## S1 Te8(111) (C2)
r2SCAN meta-GGA results
remark: may be polar
surface energy per unit area: 0.21 J/m²

## Li2 Mo2 O9 Zn2(10-12) (P-3c1)
r2SCAN meta-GGA results
surface energy per unit area: 0.60 J/m²

## Ag4 Au1 Cu3 Li16 Sb8 (P-4m2)
r2SCAN+rVV10 results
V/N: 16.9 Å³/atom

## Li3AgNb4O12 (Im-3), (321) surface
r2SCAN meta-GGA results
surface energy per unit area: 1.12 J/m²